Calculated properties

## magnesium metastannate (R$\bar{3}$), R-3 order with 62% unlike pairs
MACE-MPA-0 (machine-learned potential) results
volume: 12.0 Å³ per atom

## MgZnPI (P3m1), +0.8% biaxial strain in the (0001) plane
PET-OMat-S (machine-learned potential) results
volume: 29.7 Å³ per atom